Calculated properties

TeSeO4 [Cc], Sn on Te's site, in the growth that favours it most by r2SCAN with HSE06 band edges (remark: further charges may be stable) → defect formation energy with E_F halfway between the VBM and CBM 1.15 eV
orthorhombic Sc2Fe2Ga intermetallic [Immm] by r2SCAN+SOC → magnetocrystalline anisotropy coefficient 0.15 MJ/m³, E_MAE 0.040 meV per magnetic atom
chalcopyrite copper indium disulfide [I-42d], S on the In site by DFT-HSE06 → (+1/0) defect level above the top of the valence band 0.26 eV, (+1/0) defect level below the bottom of the conduction band 0.93 eV, (0/-1) defect level above the top of the valence band 0.50 eV, (0/-1) defect level below the bottom of the conduction band 0.69 eV
monoclinic bismuth scandium oxide, Zr replacing Sc, 4e (0, 0.25, 0.25) by r2SCAN with HSE06 band edges → (+1/0) defect level below the bottom of the conduction band 0.58 eV
rhombohedral IGZO [R3m], Pb replacing Zn, under the most favorable growth conditions for the defect by r2SCAN with HSE06 band edges (remark: further charges may be stable) → E_f(q = +1, E_F = E_VBM) -0.60 eV
cubic ytterbium manganese hydride Yb2MnH6 [Fm-3m] by DFT-r2SCAN → Yb-5d N(E_F) per eV per Yb atom 0.061, Yb-4f N(E_F) per eV per Yb atom 4.33, Mn-3d N(E_F) per eV per Mn atom 0.47, H-1s N(E_F) per eV per H atom 0.003
Sr5AgZn2 [I4/mcm] by DFT-r2SCAN → electric field gradient V_zz at Ag -5.43 ×10²¹ V/m², EFG asymmetry parameter η at the Ag site 0.01, electric field gradient V_zz at Zn 1.83 ×10²¹ V/m², EFG asymmetry parameter η at the Zn site 0.65, modulus of the zinc nuclear quadrupole coupling e²Qq/h 5.40 MHz, highest-frequency Zn NQR line 1.51 MHz
rhombohedral lead tin telluride PbSnTe2 [R3m], Gd replacing Sn, under the most favorable growth conditions for the defect by r2SCAN+rVV10 with HSE06 band edges (remark: further charges may be stable) → defect formation energy with E_F halfway between the VBM and CBM 0.24 eV